Simulation summary

crystal, symmetry, case, functional, remark, result
CsInCl2, C2/c, on the lattice of CsInBr2, HISS, -, calculated Eg^dir 3.738 eV
MnMo4, "R-3m, no. 166", -, DFT (PBEsol), not the ground state, bulk elastic modulus 218 GPa
Cs3RbAs4H4, "P1, no. 1", -, HSE06 hybrid DFT, -, calculated band gap 1.1 eV
IrTaO4, "I41md, no. 109", -, OFR2, -, calculated Eg^dir 1.121 eV
GaSeBr, P21/m, on the lattice of GaSeCl, r2SCAN+D3(BJ), without LO-TO splitting, highest optical phonon frequency at Γ 338 cm-1
Nb2W, "I4/mmm, no. 139", -, MACE-MPA-0 (machine-learned potential), -, lowest ω_opt(Γ) (< 0 if imaginary) 153.0 cm-1
Hf5Mo, Cmmm, -, DFT-LDA, -, D(E) averaged from about 0.4 eV below to about 0.4 eV above EF 1.113 states/eV per atom
Hg3Zn5S5Se3, "P3m1, no. 156", -2.4% (0001) biaxial strain, r2SCAN+rVV10, -, E_strained − E_unstrained 9.169 meV/atom; mean in-plane stress σ∥ (positive = tensile) -2.736 GPa